Computed values

Formula, Case, Method, Ti–O(carboxyl) Wiberg bond index, Wiberg bond order between Ti and the oxo ligand, Wiberg bond index (WBI) between Ti and the hydroxo ligand, Lowest Ti–O(H2O) WBI, Largest Ti–water Wiberg bond order
water-solvated [TiO(CHO2)(OH)(H2O)3] complex, "distorted octahedral, singlet, ligand bound by 1 carboxyl O; ligand, in any protonation state: formate", ωB97M-V/SMD//B3LYP-D4 with no outer waters, 0.47, 1.92, 0.87, 0.13, 0.31